N2TeZr2(11-20) surface (P63/mmc, no. 194), 5.5 Å film by HISS -> CBM depth below vacuum 4.68 eV
GeSn(10-10) surface (P63mc, no. 186), 3.7 Å film, hydrogen-capped by DFT (LDA) -> CBM depth below vacuum 3.71 eV
Cs2STe2Zn2(110) surface (C2/m, no. 12), 8.2 Å film by HSEsol -> CBM depth below vacuum 1.39 eV
As2GeTe4 (R-3m, no. 166), 2D form, 1 layer by TASK -> CBM depth below vacuum 3.91 eV
brookite TiO2 (Pbca), (010) surface, 13.8 Å film by DFT-r2SCAN -> CBM depth below vacuum 5.40 eV [observed: TiO2 (rutile, P42/mnm): electron affinity 4 eV]
Sr2BeP2 (Cmc21), (100) surface, 3.9 Å film by DFT-PBEsol -> CBM depth below vacuum 2.74 eV
InSbTe3 (Pnma), sheet, 4 layers by BEEF-vdW -> CBM depth below vacuum 4.61 eV
TeTi3, slab cut parallel to the (111) plane, about 7 Å thick, with Hf for the outermost Ti by HSEsol+SOC (remark: doubtful) -> CBM depth below vacuum 3.99 eV
Br4CsCu2Li(001) surface (I222, no. 23), 13.5 Å film by DFT-r2SCAN -> CBM depth below vacuum 2.66 eV
Fe2P2O7 (ferrous pyrophosphate) (C2/m, no. 12), (010) facet, 4.0 Å film by DFT-r2SCAN -> CBM depth below vacuum 3.78 eV
LuO6ScY2(010) surface (P21/c, no. 14), 10.9 Å film by DFT-PBEsol -> CBM depth below vacuum 2.18 eV
CuOPU(100) surface (P4/nmm, no. 129), 3.7 Å film by DFT-HSE06 (remark: doubtful) -> CBM depth below vacuum 3.45 eV
Cd3LiO4Rb(010) surface (Cm, no. 8), 7.3 Å film by GAM -> CBM depth below vacuum 3.47 eV
Br3FrRb2(10-10) surface (P-3m1, no. 164), 4.3 Å film by SG4 -> CBM depth below vacuum 1.68 eV
half-Heusler ZrPdGe (F-43m), (110) surface, 8.6 Å film by DFT-HSE06 -> CBM depth below vacuum 3.64 eV
Cd2Cs2SnTe4(010) surface (C2/m, no. 12), 4.6 Å film by DFT-PBEsol -> CBM depth below vacuum 2.76 eV
beta-B2O3 (Cmc21), (010) surface, 4.6 Å film by HISS -> CBM depth below vacuum 0.72 eV
CdKO2Rb(110) surface (I4mm, no. 107), 5.6 Å film by WC -> CBM depth below vacuum 1.62 eV
Sr5Se4Te (I4/m), (100) surface, 14.9 Å film by DFT-HSE06 -> CBM depth below vacuum 2.06 eV
CdPb2STe2(11-20) surface (P-3m1, no. 164), 8.7 Å film by HSEsol -> CBM depth below vacuum 3.73 eV
CdMgSeTe(010) surface (Cc, no. 9), 4.4 Å film by r2SCAN+D3(BJ)-ATM -> CBM depth below vacuum 3.14 eV
Cl4KTl(001) surface (I41/a, no. 88), 11.3 Å film by DFT-PBEsol -> CBM depth below vacuum 5.16 eV
SeSr3Te2(001) surface (Immm, no. 71), 6.9 Å film by DFT-PBEsol -> CBM depth below vacuum 2.91 eV
CdF2 (cadmium fluoride) (P42/mnm, no. 136), (110) facet, 18.1 Å film by DFT-PBEsol -> CBM depth below vacuum 5.64 eV [observed: CdF2 (fluorite, Fm-3m): electron affinity 4 eV (single crystal, photoemission yield)]
Mg2O3Zn(010) surface (Cmmm, no. 65), 6.4 Å film by DFT-PBEsol -> CBM depth below vacuum 3.10 eV
LiBeAs (P63mc), (11-20) surface, 9.6 Å film by DFT-HSE06 -> CBM depth below vacuum 3.06 eV
Pb3SnSe4 (I4/mmm), (100) surface, 15.2 Å film by HISS -> CBM depth below vacuum 3.64 eV
Cl2H3Rb5(010) surface (C2/m, no. 12), 6.5 Å film by DFT-PBEsol (remark: doubtful: the cells may differ in a second way, such as a distortion that only some of them made, so their differences needn't come from the stated change) -> CBM depth below vacuum 0.73 eV
HgS2SeZn2(11-20) surface (P3m1, no. 156), 4.0 Å film by DFT-PBEsol -> CBM depth below vacuum 3.86 eV
Ag2BrI (P63mc, no. 186), 2D form, 1 layer by rev-vdW-DF2 (remark: doubtful) -> CBM depth below vacuum 4.64 eV
GaAlSb2 (Pca21), (110) surface, 10.6 Å film by rev-vdW-DF2 -> CBM depth below vacuum 4.29 eV
WO2Cl2 (tungsten(VI) dichloride dioxide) (Cc, no. 9), 2D form, 1 layer by MGGAC -> CBM depth below vacuum 6.03 eV